Calculated properties

[r2SCAN+rVV10] stannite Cu2HgSiTe4: rigidity modulus = 23.8 GPa, tensile modulus = 62.8 GPa, negative ratio of transverse to axial strain = 0.32, crystal density = 6.53 g/cm3, bulk modulus of elasticity = 57.0 GPa, universal anisotropy factor A_U = 0.85 [experiment: density = 6.551 g/cm³ (stannite, 300 K, X-ray)]